Simulation summary

We ran r²SCAN-D4/SMD//B3LYP-D4 with 12 explicit outer waters on the aqueous half-reaction [Ru(NH3)4(H2O)2]⁴⁺ + e⁻ ⇌ [Ru(NH3)4(H2O)2]³⁺ (remark: the method's mean absolute error on like measurements is 0.30 V; a species often fell apart among outer waters) and found that its standard electrode potential vs SHE is 1.48 V.
We ran ωB97M-V/C-PCM//B3LYP-D4 on the aqueous oxidation of the Si-Si bond of SiHF-Si on an edge of a ten-atom cage cut from silicon and capped with H, as on a (100) face (a cluster model of silicon) by H2O2 with NH3 (3 further explicit waters, etchant at 1 mol/L, its parts already together, multistep oxidation) (remark: this method missed its lab check; in ωB97M-V/SMD it lies below a neighboring minimum, so is no barrier from that side) and found that its activation free energy ΔG‡ from the isolated reactants to TS1 at 25 °C (H transfer with formation of the Si-O bond) is 30.4 kJ mol⁻¹.
When the reaction SiH3I* → SiH2I* + H* on Sc/Si-terminated ScSi(010) (axes c < a < b) is calculated with harmonic transition-state theory on optB88-vdW//rev-vdW-DF2 (remark: the same calculation in rev-vdW-DF2 missed its lab check on barriers; a bond is so stretched that an adsorbate may be little more than its pieces; the path may rise further; the barrier may be far too high, as the path may not begin at the reactant's lowest pose; it probably has a faster way to split; only an estimate, as no saddle converged), the lg(k_rev/s⁻¹) at 300 °C, site-normalised, unit coverages is -3.0.
When the protolytic elimination of HCl from GeCl4 + HN(CH3)2 to form GeCl3N(CH3)2 in the gas phase is calculated with ωB97X-D3(BJ), the activation entropy at 298 K and 1 bar relative to the separated reactants on the singlet surface is -167.9 J/(mol K) and the zero-point energy correction to the activation enthalpy from separated reactants (singlet pathway) is -0.8 kJ mol⁻¹.